At the r²SCAN level, a vacancy on the O sublattice complexed with a Ge atom occupying a Si lattice site (VO–GeSi) in quartz (O₂Si) [P3₂21] (defect charge of 0) shows a Bader charge of Si (one atom 4.4 Å from the defect's centre) of 3.26 e.